Calculated properties

Compound & Case & Functional & Remark & log10[k(250 °C)/s⁻¹] for the adsorbed precursor state reacting \\
\hline
a-SiO$_2$ (4.1 OH/nm²) & reaction O-H* + Ru(EtCp)2 → O-Ru(EtCp)* + EtCpH (Ru(EtCp)2 = bis(ethylcyclopentadienyl)ruthenium) at a full inhibitor layer of 1,2,4-triazole (bound by triazole + OH* → C2H2N3* + H2O; 3.4 per nm²), lateral cell area 1.45 nm², under 10 Pa of gas & transition-state theory on optB88-vdW//r2SCAN+rVV10 & not checked against measurements; from a constrained structure, not a true saddle; one patch of a glass that a learned potential made; the slab has a lower form; with estimated vibrations & -45.9 \\